r2SCAN predicts that a (111)-oriented surface of bixbyite scandium oxide (remark: on (111), next to O and Sc) has a r2SCAN H2(g) dissociative chemisorption barrier of 0.46 eV, a dissociation barrier of adsorbed H2 (r2SCAN) of 0.57 eV and an ETS for H2 dissociation in r2SCAN of 0.46 eV.

r2SCAN predicts that a (0001)-oriented surface of Mg4Al3 [P6/mmm] (remark: on the first side of (0001), next to Al and Mg) has a r2SCAN H2(g) dissociative chemisorption barrier of 0.799 eV, a H2 dissociated-state energy with the fragments next to each other (r2SCAN meta-GGA) of -0.09 eV and an ETS for H2 dissociation in r2SCAN of 0.80 eV.

r2SCAN gives a (112)-oriented surface of scheelite-type sodium perrhenate (remark: on (112), next to O and Re) a r2SCAN H2(g) dissociative chemisorption barrier of 1.97 eV, a dissociation barrier of adsorbed H2 (r2SCAN) of 2.06 eV, an ETS for H2 dissociation in r2SCAN of 1.97 eV and a H2 dissociated-state energy with the fragments next to each other (r2SCAN meta-GGA) of 0.93 eV.

r2SCAN predicts that a (010)-oriented surface of AgCuGeSe3 [Cc] (remark: on (010), next to Ge and Se) has a r2SCAN H2(g) dissociative chemisorption barrier of 1.107 eV.

r2SCAN predicts that a (103)-oriented surface of ScTa2C3 [Immm] (remark: on (103), next to C and Ta) has a r2SCAN H2(g) dissociative chemisorption barrier of 0.41 eV, a dissociation barrier of adsorbed H2 (r2SCAN) of 0.54 eV, an ETS for H2 dissociation in r2SCAN of 0.41 eV and a H2 dissociated-state energy with the fragments next to each other (r2SCAN meta-GGA) of 0.02 eV.

r2SCAN predicts that a (11-1)-oriented surface of Mg7Pd2Ga2 [C2/m] (remark: on (11−1), next to Pd) has a r2SCAN H2(g) dissociative chemisorption barrier of 0.366 eV and an ETS for H2 dissociation in r2SCAN of 0.37 eV.

r2SCAN predicts that a (010)-oriented surface of Zn2TeS [Cm] (remark: on (010), next to S and Zn) has a r2SCAN H2(g) dissociative chemisorption barrier of 1.164 eV, a H2 dissociated-state energy with the fragments next to each other (r2SCAN meta-GGA) of 1.03 eV and an ETS for H2 dissociation in r2SCAN of 1.16 eV.

r2SCAN gives a (001)-oriented surface of NbPd6Ag [Cmmm] (remark: on (001), next to Pd) a r2SCAN H2(g) dissociative chemisorption barrier of 0.053 eV, a dissociation barrier of adsorbed H2 (r2SCAN) of 0.18 eV and an ETS for H2 dissociation in r2SCAN of 0.05 eV.